Calculated properties

Task: estimate the PET-OMat-S (machine-learned potential) result for a chlorine-for-selenium substitution (ClSe) (next to 3 Ta) in a sheet of tantalum molybdenum selenide TaMoSe4 (1-in-24 replacement).
Answer: substitution energy E_sub -0.76 eV

Q: What does TASK give for a (100) slab of strontium calcium germanide SrCaGe (P4/nmm) (7.3 Å thick)?
A: The calculated bandgap is 0.64 eV.

Q: What does SCAN+rVV10 give for 9R-BaGeO3?
A: The volume per atom is 12.9 Å³/atom.

Task: estimate the DFT-HSE06 result for the (001) surface of ScBiO3 (P21/c) (7.5 Å film).
Answer: mean nearest-neighbour (NN) spacing 2.063 angstrom, slab thickness d between the centres of the outermost atoms 6.078 angstrom and shortest interatomic distance 1.996 angstrom